First-principles data

Within harmonic transition-state theory on optB88-vdW//rev-vdW-DF2, the loss of one H atom from adsorbed Si2H6 to the Co/Si-terminated CoSi(100) surface, leaving SiH3SiH2* and H* (remark: the same calculation in rev-vdW-DF2 missed its lab check on barriers; the barrier may be too low, as DFT didn't follow the whole path; it probably has a faster way to split) is found to have a log10 of the forward rate constant in s⁻¹ (200 °C) of 11.0, a log10 of the forward rate constant in s⁻¹ (300 °C) of 11.3, a log10 of the forward rate constant in s⁻¹ (400 °C) of 11.6, a log10 of the backward rate constant in s⁻¹ (300 °C, per site at unit coverages) of 8.4 and a log10 of the reaction probability per collision from the gas (300 °C) of 0.0. A Ga atom (bonded to 4 O at 1.78 to 1.90 Å) in amorphous InGaZnO4 (defect-free, quenched sample 3) was studied in r2SCAN with semicore states (remark: such values missed their lab check; a learned potential made the glass), where its quadrupole coupling C_Q of ⁷¹Ga equals 18.0 MHz. An O atom (neighbours Ga at 1.79 Å (which has 4 O), Zn at 1.93 Å (5 O), Zn at 1.94 Å (4 O)) in amorphous phase of In-Ga-Zn-O with 1:3:2 cation stoichiometry (defect-free, quenched sample 2, 1 eV broadening, energy scale calibrated to ZnO's measured peak) was studied in LAK with a full core hole on r2SCAN geometries (remark: such values missed their lab check; a learned potential made the glass), where its onset of the O K-edge absorption (where the cross-section reaches 0.25 Mb) equals 532.00 eV, its centroid of the O K-edge absorption (over 528 to 548 eV) equals 538.55 eV, its peak energy of the O K-edge absorption (1st of 4 peaks) equals 535.1 eV, its peak energy of the O K-edge absorption (2nd of 4 peaks) equals 536.4 eV, its peak energy of the O K-edge absorption (3rd of 4 peaks) equals 538.1 eV and its peak energy of the O K-edge absorption (4th of 4 peaks) equals 541.0 eV. Interstitial H in zinc-blende InP (space group F-43m) (net spin 1 μB at charge 0 and 0 μB at charge -1, in a metastable form at charge 0) was studied in HSE06 + one-dimensional multiphonon theory (remark: one charge is never the lowest (negative U); such values missed their lab check badly, and real capture can be far faster), where its direct multiphonon capture cross-section at 300 K (electron capture at charge 0) equals 1.9e-15 cm², its direct multiphonon capture cross-section at 150 K (electron capture at charge 0) equals 2.8e-16 cm², its direct multiphonon capture cross-section at 450 K (electron capture at charge 0) equals 4.2e-15 cm², its direct multiphonon capture coefficient at 300 K (electron capture at charge 0) equals 7.7e-08 cm³/s and its activation energy of the capture cross-section near 300 K (electron capture at charge 0) equals 0.06 eV. Within optB86b-vdW on r2SCAN geometries, solute W atoms in Zr (space group P63/mmc) (remark: the same calculation in r2SCAN missed its lab check on differences between solutes) is found to have an equilibrium activation energy of diffusion by vacancies, from its most stable site of 2.76 eV. Within RPBE//PBE0-D3(BJ), the gas-phase reaction CH3C(CH2)NH2 → CH2C(CH2)NH2 + H (remark: not checked against measurements) is found to have a reaction enthalpy at 298 K of 346.8 kJ/mol. Within r²SCAN, interstitial F at the metastable form of the coincidence interface of Al-terminated θ-CuAl2(001) with Ta-terminated WC-type TaN(0001) (one solute atom per 1.08 nm², matched at 3:15 surface cells, rotated by 15°, TaN strained by 0.1% and -3.7%) (remark: not checked against measurements; an idealized interface, with no sites tried inside the TaN; the clean interface may be only metastable; the host has moments that may be an artifact; the conductor would break within itself first; the fracture surfaces are metastable) is found to have a free-surface segregation energy from an interstitial site in bulk CuAl2 (negative if bound) (solute on the TaN fracture surface) of -1.93 eV. SiF3I adsorbed on the (010) surface of NiSi with mixed Ni/Si termination (lattice parameters b < a < c) was studied in optB88-vdW//rev-vdW-DF2 (remark: the same calculation in rev-vdW-DF2 missed its lab check on binding energies), where its harmonic free energy of adsorption at 10 Pa (200 °C) equals 0.75 eV, its harmonic free energy of adsorption at 10 Pa (300 °C) equals 0.98 eV and its harmonic free energy of adsorption at 10 Pa (400 °C) equals 1.22 eV. gaseous SiCpMe3 (name: (cyclopentadienyl)trimethylsilane) was studied in ωB97M-V//ωB97X-D3(BJ), where its C 2p share of the orbital emptied by vertical ionization equals 99 % and its root-mean-square radius of the orbital emptied by vertical ionization equals 1.7 Å. A substitutional hydrogen atom in diamond-cubic Ge (space group Fd-3m) was studied in DD-RSH-CAM (remark: an unsure finite-size correction; a charge may not be stable; spin-orbit coupling matters here, and is left out; may be too deep; this method missed its lab check), where its transition level above valence band (-2/-3) equals 0.53 eV and its transition level below conduction band (-2/-3) equals 0.18 eV. The complex formed by the oxygen self-interstitial and the oxygen self-interstitial in sapphire (Al2O3) (charge +1, spin 1/2, about C1 symmetry, nucleus: Al with 5 O at 1.77 to 2.11 Å, 2.48 Å from the atom with the most spin) was studied in HSE06 (remark: the isotropic part lacks core polarization), where its isotropic ²⁷Al hyperfine coupling a equals -2.23 MHz and its axial ²⁷Al hyperfine coupling b (A∥ = a + 2b) equals 0.85 MHz. An O atom (bonded to 1 In, 1 Ga and 2 Zn; 2.81 Å from the defect) at interstitial H (charge -1; as a hydroxyl; nearest metals In at 2.6 Å, Zn at 2.6 Å, In at 2.6 Å, In at 2.6 Å and Zn at 2.7 Å) in amorphous phase of In-Ga-Zn-O with 2:1:1 cation stoichiometry was studied in HSE06 on r2SCAN geometries (remark: such values missed their lab check; a learned potential made the glass; it may ionize in a larger cell; metals trap two of the electrons, and in HSE06 such forms are almost never as stable as charge +1), where its quadrupole coupling C_Q of ¹⁷O equals 2.32 MHz. the gas-phase dissociation Ta(O)Me3⁻ → TaMe3⁻ + O was studied in ωB97M-V//ωB97X-D3(BJ) (remark: not checked against measurements; a ground state's spin is unsure), where its dissociation energy at 0 K equals 8.56 eV. an O vacancy holding two H in amorphous Ga-Zn oxide (Ga:Zn = 1:2) (mean over sites) was studied in HSE06 + transition-state theory with r2SCAN prefactors (remark: a learned potential made the glass; not checked against measurements), where its log10 of the lowest-barrier hop's rate per second (charge 0, H moves among the metals, at 100 °C) equals 5.0, its log10 of the lowest-barrier hop's rate per second (charge 0, H moves among the metals, at 250 °C) equals 7.4 and its log10 of the lowest-barrier hop's rate per second (charge 0, H moves among the metals, at 400 °C) equals 8.7. an isolated neutral Mg–Ru atom pair (lowest electronic state found, relative to the separate atoms) was studied in scalar-relativistic MP2 (remark: not checked against measurements), where its interaction energy (0.25 Å apart) equals 5978.7 eV, its interaction energy (0.3 Å apart) equals 3900.4 eV, its interaction energy (0.35 Å apart) equals 2690.6 eV, its interaction energy (0.4 Å apart) equals 1935.5 eV, its interaction energy (0.45 Å apart) equals 1408.2 eV and its interaction energy (0.5 Å apart) equals 1025.3 eV. A gain peak (mostly the C-H stretch of CH3 bonded to N; the lower in wavenumber of 2 such) in the infrared difference spectrum (after less before, reacting groups only, field normal to the surface, 20 cm-1 line width) of the step N-H* + Hf(NMe2)4 → N-Hf(NMe2)3* + HNMe2 on β-Si3N4(0001) with 6.0 NH2 and 6.0 NH per nm² (1.5 nm² cell) was studied in r2SCAN+rVV10 (remark: such values missed their lab check in r2SCAN+rVV10; the product may have lower forms), where its harmonic wavenumber equals 2945 cm-1. Within transition-state theory on r2SCAN+rVV10, (cyclopentadienyl)tris(dimethylamido)hafnium adsorbed on a full inhibitor layer of methanethiol (bound by MeSH → CH3S* + ½ H2; 6.1 per nm²), less one molecule per cell, on bare Cu(111) (1.48 nm² cell, gas at 10 Pa) (remark: not checked against measurements; with estimated vibrations) is found to have a log10 of the equilibrium fractional coverage by the intact molecule, ignoring reactions (250 °C) of -7.6. The reaction SiMe2(C2H4CF3)(NMe2) → C7H15F3NSi* + H* (by C-H scission; SiMe2(C2H4CF3)(NMe2) = (dimethylamino)dimethyl(3,3,3-trifluoropropyl)silane) on pristine Ru(0001) (1.01 nm² cell) was studied in optB88-vdW//r2SCAN+rVV10 (remark: not checked against measurements), where its reaction energy (from the separated reactants to the adsorbed products, with the surface annealed) equals -1.90 eV. A Zn atom (bonded to 4 O; 3.80 Å from the defect) at an O vacancy (charge 0; the missing O was bonded to 3 Ga; nearest metals Ga at 1.4 Å, Ga at 1.6 Å, Ga at 2.3 Å, Zn at 3.2 Å and Ga at 3.3 Å) in Ga-Zn-O in the amorphous phase (Ga:Zn at. ratio 2:1) was studied in HSE06 on r2SCAN geometries (remark: such values missed their lab check; a learned potential made the glass), where its quadrupole coupling C_Q of ⁶⁷Zn equals 31.7 MHz. a single Ru adatom on one layer of pseudomorphic Ag on W(110) was studied in transition-state theory on r2SCAN+rVV10 (remark: not checked against measurements; the clean slab's structure differs between functionals; the added element's arrangement is assumed), where its rate per path of hopping in the easiest direction (25 °C) equals 4.3e+07 s⁻¹, its rate per path of hopping in the easiest direction (100 °C) equals 3.8e+08 s⁻¹, its rate per path of hopping in the easiest direction (250 °C) equals 4.6e+09 s⁻¹ and its rate per path of hopping in the easiest direction (400 °C) equals 1.8e+10 s⁻¹. Ruthenium at the gallium position in wurtzite GaN (net spin 1 μB at charge 0 and 2 μB at charge -1, in a metastable form at charge -1) was studied in r²SCAN (remark: one charge would lose its carrier to a band), where its mass-weighted displacement ΔQ between the charge states (0/-1) equals 2.08 amu^½ Å and its largest displacement of an atom between the charge states (0/-1) equals 0.17 Å. Within r2SCAN+rVV10, tantalum at the indium position in zincblende InAs is found to have a distance from the Ta atom to its nearest neighbour, As (charge +1) of 2.52 Å and a displacement of the Ta atom from the lattice site (charge +1) of 0.05 Å. Within HSE06 ΔSCF on r2SCAN+rVV10 geometries, a C atom (in C10H29N4Ta; bonded to N and 3 C) of reacted Ta(NtBu)(NMe2)3 (turned into C10H29N4Ta (with H2 from the slab, on O)) on α-cristobalite SiO2(101) with 4.9 Q³ silanols/nm² (coverage 0.61 per nm²) (remark: its lab check passed, but had no case like this; other products may be lower) is found to have a core-level C 1s binding energy (from the vacuum level of the adsorbate-free surface, calibrated to one measured line) of 291.75 eV. a single Ir adatom on Ir(111) with the in-plane lattice expanded by 1.5% in both directions was studied in RPBE (remark: the same calculation in r2SCAN+rVV10 missed its lab check on metal adatoms), where its adsorption energy from the free atom (negative if bound) equals -4.973 eV.